Relaxed structures from a DFT study of NbN (Fm-3m); under a constant hydrostatic pressure of 4 GPa, in tension along [111]

They can include metastable forms, forms that only their symmetry keeps from distorting, and reference structures, such as a clean host or a free molecule. Many lattices were held, and may come from another functional.

The crystal (NbN), relaxed in r2SCAN with its tensile strain held at 1% and its other strains free, under a hydrostatic pressure of 4 GPa:
{"group": "R-3m", "cell": {"a": 3.094, "c": 7.686}, "sites": [["N", "3b", 0, 0, 0.5], ["Nb", "3a", 0, 0, 0]]}

The crystal (NbN), relaxed in r2SCAN with its tensile strain held at 2.5% and its other strains free, under a hydrostatic pressure of 4 GPa:
{"group": "R-3m", "cell": {"a": 3.076, "c": 7.8}, "sites": [["N", "3b", 0, 0, 0.5], ["Nb", "3a", 0, 0, 0]]}

The crystal (NbN), relaxed in r2SCAN with its tensile strain held at 5% and its other strains free, under a hydrostatic pressure of 4 GPa:
{"group": "R-3m", "cell": {"a": 3.047, "c": 7.99}, "sites": [["N", "3b", 0, 0, 0.5], ["Nb", "3a", 0, 0, 0]]}

The crystal (NbN), relaxed in r2SCAN with its tensile strain held at 7.5% and its other strains free, under a hydrostatic pressure of 4 GPa:
{"group": "R-3m", "cell": {"a": 3.02, "c": 8.18}, "sites": [["N", "3b", 0, 0, 0.5], ["Nb", "3a", 0, 0, 0]]}

The crystal (NbN), relaxed in r2SCAN with its tensile strain held at 10% and its other strains free, under a hydrostatic pressure of 4 GPa:
{"group": "R-3m", "cell": {"a": 2.992, "c": 8.371}, "sites": [["N", "3b", 0, 0, 0.5], ["Nb", "3a", 0, 0, 0]]}

The crystal (NbN), relaxed in r2SCAN with its tensile strain held at 12.5% and its other strains free, under a hydrostatic pressure of 4 GPa:
{"group": "R-3m", "cell": {"a": 2.962, "c": 8.561}, "sites": [["N", "3b", 0, 0, 0.5], ["Nb", "3a", 0, 0, 0]]}

The crystal (NbN), relaxed in r2SCAN with its tensile strain held at 15% and its other strains free, under a hydrostatic pressure of 4 GPa:
{"group": "R-3m", "cell": {"a": 2.939, "c": 8.751}, "sites": [["N", "3b", 0, 0, 0.5], ["Nb", "3a", 0, 0, 0]]}

The crystal (NbN), relaxed in r2SCAN with its tensile strain held at 17.5% and its other strains free, under a hydrostatic pressure of 4 GPa:
{"group": "R-3m", "cell": {"a": 2.919, "c": 8.941}, "sites": [["N", "3b", 0, 0, 0.5], ["Nb", "3a", 0, 0, 0]]}

The crystal (NbN), relaxed in r2SCAN with its tensile strain held at 20% and its other strains free, under a hydrostatic pressure of 4 GPa:
{"group": "R-3m", "cell": {"a": 2.902, "c": 9.132}, "sites": [["N", "3b", 0, 0, 0.5], ["Nb", "3a", 0, 0, 0]]}

The crystal (NbN), relaxed in r2SCAN with its tensile strain held at 22.5% and its other strains free, under a hydrostatic pressure of 4 GPa:
{"group": "R-3m", "cell": {"a": 2.889, "c": 9.322}, "sites": [["N", "3b", 0, 0, 0.5], ["Nb", "3a", 0, 0, 0]]}

The crystal (NbN), relaxed in r2SCAN with its tensile strain held at 25% and its other strains free, under a hydrostatic pressure of 4 GPa:
{"group": "R-3m", "cell": {"a": 2.877, "c": 9.512}, "sites": [["N", "3b", 0, 0, 0.5], ["Nb", "3a", 0, 0, 0]]}

The crystal (NbN), relaxed in r2SCAN with its tensile strain held at 27.5% and its other strains free, under a hydrostatic pressure of 4 GPa:
{"group": "R-3m", "cell": {"a": 2.868, "c": 9.702}, "sites": [["N", "3b", 0, 0, 0.5], ["Nb", "3a", 0, 0, 0]]}

The crystal (NbN), relaxed in r2SCAN with its tensile strain held at 30% and its other strains free, under a hydrostatic pressure of 4 GPa:
{"group": "R-3m", "cell": {"a": 2.857, "c": 9.893}, "sites": [["N", "3b", 0, 0, 0.5], ["Nb", "3a", 0, 0, 0]]}

The crystal (NbN), relaxed in r2SCAN with its tensile strain held at 32.5% and its other strains free, under a hydrostatic pressure of 4 GPa:
{"group": "R-3m", "cell": {"a": 2.848, "c": 10.083}, "sites": [["N", "3b", 0, 0, 0.5], ["Nb", "3a", 0, 0, 0]]}

The crystal (NbN), relaxed in r2SCAN with its tensile strain held at 35% and its other strains free, under a hydrostatic pressure of 4 GPa:
{"group": "R-3m", "cell": {"a": 2.843, "c": 10.273}, "sites": [["N", "3b", 0, 0, 0.5], ["Nb", "3a", 0, 0, 0]]}

The crystal (NbN), relaxed in r2SCAN with its tensile strain held at 37.5% and its other strains free, under a hydrostatic pressure of 4 GPa:
{"group": "R-3m", "cell": {"a": 2.839, "c": 10.463}, "sites": [["N", "3b", 0, 0, 0.5], ["Nb", "3a", 0, 0, 0]]}

The crystal (NbN), relaxed in r2SCAN with its tensile strain held at 40% and its other strains free, under a hydrostatic pressure of 4 GPa:
{"group": "R-3m", "cell": {"a": 2.835, "c": 10.654}, "sites": [["N", "3b", 0, 0, 0.5], ["Nb", "3a", 0, 0, 0]]}

The crystal (NbN), relaxed in r2SCAN with its tensile strain held at 42.5% and its other strains free, under a hydrostatic pressure of 4 GPa:
{"group": "R-3m", "cell": {"a": 2.831, "c": 10.844}, "sites": [["N", "3b", 0, 0, 0.5], ["Nb", "3a", 0, 0, 0]]}

The crystal (NbN), relaxed in r2SCAN with its tensile strain held at 45% and its other strains free, under a hydrostatic pressure of 4 GPa:
{"group": "R-3m", "cell": {"a": 2.827, "c": 11.034}, "sites": [["N", "3b", 0, 0, 0.5], ["Nb", "3a", 0, 0, 0]]}

The crystal (NbN), relaxed in r2SCAN with its tensile strain held at 47.5% and its other strains free, under a hydrostatic pressure of 4 GPa:
{"group": "R-3m", "cell": {"a": 2.823, "c": 11.224}, "sites": [["N", "3b", 0, 0, 0.5], ["Nb", "3a", 0, 0, 0]]}

The crystal (NbN), relaxed in r2SCAN with its tensile strain held at 50% and its other strains free, under a hydrostatic pressure of 4 GPa:
{"group": "R-3m", "cell": {"a": 2.818, "c": 11.415}, "sites": [["N", "3b", 0, 0, 0.5], ["Nb", "3a", 0, 0, 0]]}

The crystal (NbN), relaxed in r2SCAN with its tensile strain held at 55% and its other strains free, under a hydrostatic pressure of 4 GPa:
{"group": "R-3m", "cell": {"a": 2.81, "c": 11.795}, "sites": [["N", "3b", 0, 0, 0.5], ["Nb", "3a", 0, 0, 0]]}

The crystal (NbN), relaxed in r2SCAN with its tensile strain held at 57.5% and its other strains free, under a hydrostatic pressure of 4 GPa:
{"group": "R-3m", "cell": {"a": 2.807, "c": 11.985}, "sites": [["N", "3b", 0, 0, 0.5], ["Nb", "3a", 0, 0, 0]]}

The crystal (NbN), relaxed in r2SCAN with its tensile strain held at 60% and its other strains free, under a hydrostatic pressure of 4 GPa:
{"group": "R-3m", "cell": {"a": 2.802, "c": 12.176}, "sites": [["N", "3b", 0, 0, 0.5], ["Nb", "3a", 0, 0, 0]]}

The crystal (NbN), relaxed in r2SCAN with its tensile strain held at 52.5% and its other strains free, under a hydrostatic pressure of 4 GPa:
{"group": "R-3m", "cell": {"a": 2.814, "c": 11.605}, "sites": [["N", "3b", 0, 0, 0.5], ["Nb", "3a", 0, 0, 0]]}

The crystal (NbN), relaxed in PBEsol with its tensile strain held at 1% and its other strains free, under a hydrostatic pressure of 4 GPa:
{"group": "R-3m", "cell": {"a": 3.073, "c": 7.633}, "sites": [["N", "3b", 0, 0, 0.5], ["Nb", "3a", 0, 0, 0]]}

The crystal (NbN), relaxed in PBEsol with its tensile strain held at 2.5% and its other strains free, under a hydrostatic pressure of 4 GPa:
{"group": "R-3m", "cell": {"a": 3.055, "c": 7.747}, "sites": [["N", "3b", 0, 0, 0.5], ["Nb", "3a", 0, 0, 0]]}

The crystal (NbN), relaxed in PBEsol with its tensile strain held at 5% and its other strains free, under a hydrostatic pressure of 4 GPa:
{"group": "R-3m", "cell": {"a": 3.027, "c": 7.936}, "sites": [["N", "3b", 0, 0, 0.5], ["Nb", "3a", 0, 0, 0]]}

The crystal (NbN), relaxed in PBEsol with its tensile strain held at 7.5% and its other strains free, under a hydrostatic pressure of 4 GPa:
{"group": "R-3m", "cell": {"a": 3.0, "c": 8.125}, "sites": [["N", "3b", 0, 0, 0.5], ["Nb", "3a", 0, 0, 0]]}

The crystal (NbN), relaxed in PBEsol with its tensile strain held at 10% and its other strains free, under a hydrostatic pressure of 4 GPa:
{"group": "R-3m", "cell": {"a": 2.973, "c": 8.314}, "sites": [["N", "3b", 0, 0, 0.5], ["Nb", "3a", 0, 0, 0]]}

The crystal (NbN), relaxed in PBEsol with its tensile strain held at 12.5% and its other strains free, under a hydrostatic pressure of 4 GPa:
{"group": "R-3m", "cell": {"a": 2.944, "c": 8.502}, "sites": [["N", "3b", 0, 0, 0.5], ["Nb", "3a", 0, 0, 0]]}

The crystal (NbN), relaxed in PBEsol with its tensile strain held at 15% and its other strains free, under a hydrostatic pressure of 4 GPa:
{"group": "R-3m", "cell": {"a": 2.92, "c": 8.691}, "sites": [["N", "3b", 0, 0, 0.5], ["Nb", "3a", 0, 0, 0]]}

The crystal (NbN), relaxed in PBEsol with its tensile strain held at 11.25% and its other strains free, under a hydrostatic pressure of 4 GPa:
{"group": "R-3m", "cell": {"a": 2.957, "c": 8.408}, "sites": [["N", "3b", 0, 0, 0.5], ["Nb", "3a", 0, 0, 0]]}

The crystal (NbN), relaxed in PBEsol with its tensile strain held at 17.5% and its other strains free, under a hydrostatic pressure of 4 GPa:
{"group": "R-3m", "cell": {"a": 2.899, "c": 8.88}, "sites": [["N", "3b", 0, 0, 0.5], ["Nb", "3a", 0, 0, 0]]}

The crystal (NbN), relaxed in PBEsol with its tensile strain held at 20% and its other strains free, under a hydrostatic pressure of 4 GPa:
{"group": "R-3m", "cell": {"a": 2.883, "c": 9.069}, "sites": [["N", "3b", 0, 0, 0.5], ["Nb", "3a", 0, 0, 0]]}

The crystal (NbN), relaxed in PBEsol with its tensile strain held at 22.5% and its other strains free, under a hydrostatic pressure of 4 GPa:
{"group": "R-3m", "cell": {"a": 2.869, "c": 9.258}, "sites": [["N", "3b", 0, 0, 0.5], ["Nb", "3a", 0, 0, 0]]}

The crystal (NbN), relaxed in PBEsol with its tensile strain held at 25% and its other strains free, under a hydrostatic pressure of 4 GPa:
{"group": "R-3m", "cell": {"a": 2.856, "c": 9.447}, "sites": [["N", "3b", 0, 0, 0.5], ["Nb", "3a", 0, 0, 0]]}

The crystal (NbN), relaxed in PBEsol with its tensile strain held at 27.5% and its other strains free, under a hydrostatic pressure of 4 GPa:
{"group": "R-3m", "cell": {"a": 2.846, "c": 9.636}, "sites": [["N", "3b", 0, 0, 0.5], ["Nb", "3a", 0, 0, 0]]}

The crystal (NbN), relaxed in PBEsol with its tensile strain held at 30% and its other strains free, under a hydrostatic pressure of 4 GPa:
{"group": "R-3m", "cell": {"a": 2.835, "c": 9.825}, "sites": [["N", "3b", 0, 0, 0.5], ["Nb", "3a", 0, 0, 0]]}

The crystal (NbN), relaxed in PBEsol with its tensile strain held at 32.5% and its other strains free, under a hydrostatic pressure of 4 GPa:
{"group": "R-3m", "cell": {"a": 2.825, "c": 10.014}, "sites": [["N", "3b", 0, 0, 0.5], ["Nb", "3a", 0, 0, 0]]}

The crystal (NbN), relaxed in PBEsol with its tensile strain held at 35% and its other strains free, under a hydrostatic pressure of 4 GPa:
{"group": "R-3m", "cell": {"a": 2.819, "c": 10.203}, "sites": [["N", "3b", 0, 0, 0.5], ["Nb", "3a", 0, 0, 0]]}

The crystal (NbN), relaxed in PBEsol with its tensile strain held at 37.5% and its other strains free, under a hydrostatic pressure of 4 GPa:
{"group": "R-3m", "cell": {"a": 2.815, "c": 10.392}, "sites": [["N", "3b", 0, 0, 0.5], ["Nb", "3a", 0, 0, 0]]}

The crystal (NbN), relaxed in PBEsol with its tensile strain held at 40% and its other strains free, under a hydrostatic pressure of 4 GPa:
{"group": "R-3m", "cell": {"a": 2.81, "c": 10.581}, "sites": [["N", "3b", 0, 0, 0.5], ["Nb", "3a", 0, 0, 0]]}

The crystal (NbN), relaxed in PBEsol with its tensile strain held at 42.5% and its other strains free, under a hydrostatic pressure of 4 GPa:
{"group": "R-3m", "cell": {"a": 2.806, "c": 10.77}, "sites": [["N", "3b", 0, 0, 0.5], ["Nb", "3a", 0, 0, 0]]}

The crystal (NbN), relaxed in PBEsol with its tensile strain held at 45% and its other strains free, under a hydrostatic pressure of 4 GPa:
{"group": "R-3m", "cell": {"a": 2.803, "c": 10.959}, "sites": [["N", "3b", 0, 0, 0.5], ["Nb", "3a", 0, 0, 0]]}

The crystal (NbN), relaxed in PBEsol with its tensile strain held at 47.5% and its other strains free, under a hydrostatic pressure of 4 GPa:
{"group": "R-3m", "cell": {"a": 2.798, "c": 11.148}, "sites": [["N", "3b", 0, 0, 0.5], ["Nb", "3a", 0, 0, 0]]}

The crystal (NbN), relaxed in PBEsol with its tensile strain held at 50% and its other strains free, under a hydrostatic pressure of 4 GPa:
{"group": "R-3m", "cell": {"a": 2.794, "c": 11.337}, "sites": [["N", "3b", 0, 0, 0.5], ["Nb", "3a", 0, 0, 0]]}

The crystal (NbN), relaxed in PBEsol with its tensile strain held at 55% and its other strains free, under a hydrostatic pressure of 4 GPa:
{"group": "R-3m", "cell": {"a": 2.786, "c": 11.715}, "sites": [["N", "3b", 0, 0, 0.5], ["Nb", "3a", 0, 0, 0]]}

The crystal (NbN), relaxed in PBEsol with its tensile strain held at 57.5% and its other strains free, under a hydrostatic pressure of 4 GPa:
{"group": "R-3m", "cell": {"a": 2.781, "c": 11.903}, "sites": [["N", "3b", 0, 0, 0.5], ["Nb", "3a", 0, 0, 0]]}

The crystal (NbN), relaxed in PBEsol with its tensile strain held at 60% and its other strains free, under a hydrostatic pressure of 4 GPa:
{"group": "R-3m", "cell": {"a": 2.774, "c": 12.092}, "sites": [["N", "3b", 0, 0, 0.5], ["Nb", "3a", 0, 0, 0]]}

The crystal (NbN), relaxed in PBEsol with its tensile strain held at 52.5% and its other strains free, under a hydrostatic pressure of 4 GPa:
{"group": "R-3m", "cell": {"a": 2.79, "c": 11.526}, "sites": [["N", "3b", 0, 0, 0.5], ["Nb", "3a", 0, 0, 0]]}

The crystal (NbN), relaxed in RPBE with its tensile strain held at 1% and its other strains free, under a hydrostatic pressure of 4 GPa:
{"group": "R-3m", "cell": {"a": 3.115, "c": 7.736}, "sites": [["N", "3b", 0, 0, 0.5], ["Nb", "3a", 0, 0, 0]]}

The crystal (NbN), relaxed in RPBE with its tensile strain held at 2.5% and its other strains free, under a hydrostatic pressure of 4 GPa:
{"group": "R-3m", "cell": {"a": 3.096, "c": 7.851}, "sites": [["N", "3b", 0, 0, 0.5], ["Nb", "3a", 0, 0, 0]]}

The crystal (NbN), relaxed in RPBE with its tensile strain held at 5% and its other strains free, under a hydrostatic pressure of 4 GPa:
{"group": "R-3m", "cell": {"a": 3.069, "c": 8.043}, "sites": [["N", "3b", 0, 0, 0.5], ["Nb", "3a", 0, 0, 0]]}

The crystal (NbN), relaxed in RPBE with its tensile strain held at 7.5% and its other strains free, under a hydrostatic pressure of 4 GPa:
{"group": "R-3m", "cell": {"a": 3.041, "c": 8.234}, "sites": [["N", "3b", 0, 0, 0.5], ["Nb", "3a", 0, 0, 0]]}

The crystal (NbN), relaxed in RPBE with its tensile strain held at 10% and its other strains free, under a hydrostatic pressure of 4 GPa:
{"group": "R-3m", "cell": {"a": 3.014, "c": 8.426}, "sites": [["N", "3b", 0, 0, 0.5], ["Nb", "3a", 0, 0, 0]]}

The crystal (NbN), relaxed in RPBE with its tensile strain held at 12.5% and its other strains free, under a hydrostatic pressure of 4 GPa:
{"group": "R-3m", "cell": {"a": 2.985, "c": 8.617}, "sites": [["N", "3b", 0, 0, 0.5], ["Nb", "3a", 0, 0, 0]]}

The crystal (NbN), relaxed in RPBE with its tensile strain held at 15% and its other strains free, under a hydrostatic pressure of 4 GPa:
{"group": "R-3m", "cell": {"a": 2.961, "c": 8.809}, "sites": [["N", "3b", 0, 0, 0.5], ["Nb", "3a", 0, 0, 0]]}

The crystal (NbN), relaxed in RPBE with its tensile strain held at 17.5% and its other strains free, under a hydrostatic pressure of 4 GPa:
{"group": "R-3m", "cell": {"a": 2.943, "c": 9.0}, "sites": [["N", "3b", 0, 0, 0.5], ["Nb", "3a", 0, 0, 0]]}

The crystal (NbN), relaxed in RPBE with its tensile strain held at 20% and its other strains free, under a hydrostatic pressure of 4 GPa:
{"group": "R-3m", "cell": {"a": 2.926, "c": 9.192}, "sites": [["N", "3b", 0, 0, 0.5], ["Nb", "3a", 0, 0, 0]]}

The crystal (NbN), relaxed in RPBE with its tensile strain held at 22.5% and its other strains free, under a hydrostatic pressure of 4 GPa:
{"group": "R-3m", "cell": {"a": 2.913, "c": 9.383}, "sites": [["N", "3b", 0, 0, 0.5], ["Nb", "3a", 0, 0, 0]]}

The crystal (NbN), relaxed in RPBE with its tensile strain held at 25% and its other strains free, under a hydrostatic pressure of 4 GPa:
{"group": "R-3m", "cell": {"a": 2.901, "c": 9.575}, "sites": [["N", "3b", 0, 0, 0.5], ["Nb", "3a", 0, 0, 0]]}

The crystal (NbN), relaxed in RPBE with its tensile strain held at 27.5% and its other strains free, under a hydrostatic pressure of 4 GPa:
{"group": "R-3m", "cell": {"a": 2.892, "c": 9.766}, "sites": [["N", "3b", 0, 0, 0.5], ["Nb", "3a", 0, 0, 0]]}

The crystal (NbN), relaxed in RPBE with its tensile strain held at 30% and its other strains free, under a hydrostatic pressure of 4 GPa:
{"group": "R-3m", "cell": {"a": 2.883, "c": 9.958}, "sites": [["N", "3b", 0, 0, 0.5], ["Nb", "3a", 0, 0, 0]]}

The crystal (NbN), relaxed in RPBE with its tensile strain held at 32.5% and its other strains free, under a hydrostatic pressure of 4 GPa:
{"group": "R-3m", "cell": {"a": 2.874, "c": 10.149}, "sites": [["N", "3b", 0, 0, 0.5], ["Nb", "3a", 0, 0, 0]]}

The crystal (NbN), relaxed in RPBE with its tensile strain held at 35% and its other strains free, under a hydrostatic pressure of 4 GPa:
{"group": "R-3m", "cell": {"a": 2.868, "c": 10.341}, "sites": [["N", "3b", 0, 0, 0.5], ["Nb", "3a", 0, 0, 0]]}

The crystal (NbN), relaxed in RPBE with its tensile strain held at 37.5% and its other strains free, under a hydrostatic pressure of 4 GPa:
{"group": "R-3m", "cell": {"a": 2.864, "c": 10.532}, "sites": [["N", "3b", 0, 0, 0.5], ["Nb", "3a", 0, 0, 0]]}

The crystal (NbN), relaxed in RPBE with its tensile strain held at 40% and its other strains free, under a hydrostatic pressure of 4 GPa:
{"group": "R-3m", "cell": {"a": 2.861, "c": 10.724}, "sites": [["N", "3b", 0, 0, 0.5], ["Nb", "3a", 0, 0, 0]]}

The crystal (NbN), relaxed in RPBE with its tensile strain held at 42.5% and its other strains free, under a hydrostatic pressure of 4 GPa:
{"group": "R-3m", "cell": {"a": 2.858, "c": 10.915}, "sites": [["N", "3b", 0, 0, 0.5], ["Nb", "3a", 0, 0, 0]]}

The crystal (NbN), relaxed in RPBE with its tensile strain held at 45% and its other strains free, under a hydrostatic pressure of 4 GPa:
{"group": "R-3m", "cell": {"a": 2.855, "c": 11.107}, "sites": [["N", "3b", 0, 0, 0.5], ["Nb", "3a", 0, 0, 0]]}

The crystal (NbN), relaxed in RPBE with its tensile strain held at 47.5% and its other strains free, under a hydrostatic pressure of 4 GPa:
{"group": "R-3m", "cell": {"a": 2.85, "c": 11.298}, "sites": [["N", "3b", 0, 0, 0.5], ["Nb", "3a", 0, 0, 0]]}

The crystal (NbN), relaxed in RPBE with its tensile strain held at 50% and its other strains free, under a hydrostatic pressure of 4 GPa:
{"group": "R-3m", "cell": {"a": 2.846, "c": 11.49}, "sites": [["N", "3b", 0, 0, 0.5], ["Nb", "3a", 0, 0, 0]]}

The crystal (NbN), relaxed in RPBE with its tensile strain held at 55% and its other strains free, under a hydrostatic pressure of 4 GPa:
{"group": "R-3m", "cell": {"a": 2.84, "c": 11.873}, "sites": [["N", "3b", 0, 0, 0.5], ["Nb", "3a", 0, 0, 0]]}

The crystal (NbN), relaxed in RPBE with its tensile strain held at 57.5% and its other strains free, under a hydrostatic pressure of 4 GPa:
{"group": "R-3m", "cell": {"a": 2.835, "c": 12.064}, "sites": [["N", "3b", 0, 0, 0.5], ["Nb", "3a", 0, 0, 0]]}

The crystal (NbN), relaxed in RPBE with its tensile strain held at 60% and its other strains free, under a hydrostatic pressure of 4 GPa:
{"group": "R-3m", "cell": {"a": 2.829, "c": 12.256}, "sites": [["N", "3b", 0, 0, 0.5], ["Nb", "3a", 0, 0, 0]]}

The crystal (NbN), relaxed in RPBE with its tensile strain held at 52.5% and its other strains free, under a hydrostatic pressure of 4 GPa:
{"group": "R-3m", "cell": {"a": 2.843, "c": 11.681}, "sites": [["N", "3b", 0, 0, 0.5], ["Nb", "3a", 0, 0, 0]]}
